Within r²SCAN, trigonal Sc2HfIr2 (space group P-3m1) is found to have a ΔHf of -0.96 eV/atom.
Within MACE-MPA-0 (machine-learned potential), In3AlAs4 (space group Amm2) is found to have a V/N of 28.0 Å³/atom.
rhombohedral Sc4Au3In (space group R-3m) (biaxially strained by +2% in the (10-10) plane, cell otherwise fixed) was studied in r2SCAN+SOC, where its theoretical E_gap equals 0.00 eV.
Within LDA, monoclinic InGa3Sb4Se4 (space group Cm) is found to have a hole eff. mass (directional harmonic avg.) of 0.569 m₀ and a ΔH_mix relative to InSbSe (Pm) and GaSbSe (Pm) of 6.836 meV per atom.
ScAl2N3 (space group P-6m2) (-0.75% uniaxial strain along [1-100]) was studied in GGA-PBEsol, where its lowest optical-branch frequency at the BZ center (negative for an imaginary mode) equals 155.8 cm-1.
tetragonal NaCuMgSnSe4 (space group I-4) was studied in vdW-DF-C09, where its ΔHf equals -0.64 eV/atom.
trigonal In4N3As (space group P3m1) (uniaxial strain ∥ [0001]: -3.6%, transverse dimensions constant) was studied in PET-OMat-S (machine-learned potential) (remark: without LO-TO splitting), where its ω_max(Γ) equals 531 cm-1.
Na2B2ZrO6 (space group R-3m) was studied in B3PW91, where its theoretical E_gap equals 5.45 eV.